Simulation summary

Task: estimate the HSE06 with r2SCAN's spin-orbit shift result for PbFI/MoSi2N4 bilayer.
Answer: calculated lower sheet's gap 2.40 eV and calculated upper sheet's gap 2.77 eV

Q: What does r2SCAN+rVV10 with HSE06 band edges give for a film of tetragonal ZrO2(001) on monoclinic HfSe3(001)?
A: The valence offset (film less substrate) is -2.29 eV and the conduction offset (film less substrate) is 2.58 eV.